Computed values

monoclinic Mo₂SSe₂Te (Pm), -3% uniaxial strain parallel to [010]
functional: GW (G₀W₀@PBE)
theoretical Eg^dir: 1.375 eV